Simulation summary

Formula  Space group  System  Method  Result
MnS  P63/mmc  on the lattice of MnSe  DFT (PBEsol)  total magnetic moment per atom 2.11 Bohr magnetons per atom
monoclinic La2Y2N3F3  Pm  -  DFT (r2SCAN)  mean atomic volume 16.2 A^3/atom